Calculated properties

Task: estimate the DD-PBE0 on HSE06 geometries result for B replacing C in 3C-silicon carbide (3C polytype, charge 0, spin 1/2, about C1 symmetry, nucleus: C with 4 Si at 1.88 to 1.90 Å, 3.12 Å from the atom with the most spin).
Answer: carbon-13 contact hyperfine coupling 10.9 MHz, ¹³C anisotropic hyperfine parameter b (A∥ = a + 2b) 6.48 MHz and Voronoi spin population of the atom 0.059 electrons